First-principles data

V2AlC MAX phase, -2% [11-20] uniaxial strain; GGA-PBEsol; volume: 11.5 Å³/atom
tetragonal AgBiF4 (I4_1/amd), (001) biaxial strain, ε = +0.8%; r2SCAN+SOC; calculated band gap: 2.82 eV